We ran PBEsol on a (010) slab of Sn2GeSi (P2_1/m) (8.6 Å film, hydrogen-capped) and found that its valence band maximum below the vacuum level is 4.55 eV.

When a (010) slab of Sr5N2S2 (C2/m) (4.9 Å film) is calculated with LDA, the electron affinity (EA) is 1.73 eV.

When the (100) surface of BaAu2Sn2 (P4/nmm) (4.8 Å film) is calculated with r2SCAN (remark: doubtful), the near-Fermi-level density of states (DOS, window half-width ≈ 0.2 eV) is 0.475 states/eV per atom.

When a film with its surfaces parallel to the (100) planes of Ir8Mo (about 8 Å thick ({110} on the underlying cubic axes)) is calculated with SOGGA, the near-Fermi-level density of states (DOS, window half-width ≈ 0.2 eV) is 1.048 states/eV per atom.

We ran PBEsol on Na2ScO6I (R-3) and found that its C13 is 73.99 GPa, its C33 is 206.9 GPa, its C44 is 54.91 GPa, its Poisson's ratio (Hill) is 0.274, its polycrystalline longitudinal elastic wave velocity v_l is 6.924 km s⁻¹ and its polycrystalline transverse sound velocity is 3.863 km s⁻¹.

We ran PBEsol on FeMnScB2 (I-4m2) and found that its bulk elastic modulus is 216 GPa.

We ran PBEsol on the (100) surface of Cu2GeSe2Te (Imm2) (8.1 Å film) and found that its valence band maximum below the vacuum level is 4.75 eV.

When P on the S site (site 3 of 3) in Sc2Ge3S3Te3 (R3m) (11.1% P) is calculated with r²SCAN+rVV10, the near-Fermi-level density of states (DOS, window half-width ≈ 0.4 eV) is 0.245 states/eV per atom.

We ran r²SCAN+D3(BJ) on the (11-20) surface of BaCaPt2Ga2 (P-3m1) (6.6 Å film) and found that its WF is 3.05 eV.

We ran MS-PBEl on a (10-10) slab of CaSb (P6_3/mmc) (12.3 Å film) (remark: doubtful: the cells may differ in a second way, such as a distortion that only some of them made, so their differences needn't come from the stated change) and found that its WF is 2.91 eV.

When PtNi2IrSc2 (C2/m) is calculated with r2SCAN, the formation enthalpy is -0.80 eV/atom.

We ran vdW-DF-cx on a (010) slab of Bi2ScS4Cl (C2/m) (3.9 Å film) (remark: doubtful: it includes the strain energy of another functional's geometry) and found that its γ_surf is 0.50 J/m².

We ran PBEsol on a neutral vacant Al site (site 3 of 4) in Al2In2N3As (Pm) (32-atom cell, from the pure elements) and found that its formation energy E_f is 5.28 eV.

We ran HSE06 on the (001) surface of Ag6Al (I4/mmm) (13.5 Å film) and found that its WF is 4.12 eV.

We ran PBEsol+SOC on the (100) surface of VCo3Ni4 (I4/mmm) (3.4 Å film) (remark: doubtful) and found that its near-Fermi-level density of states (DOS, window half-width ≈ 0.2 eV) is 1.552 states/eV per atom, its largest atomic spin magnetic moment is 1.857 μ_B and its maximum absolute m_orb over all atomic sites is 0.098 μ_B.

We ran r2SCAN on a neutral vacant Cu site in ZrMnCu2S4 (Fmm2) (32-atom cell, from the pure elements) (remark: doubtful) and found that its formation energy E_f is 1.10 eV.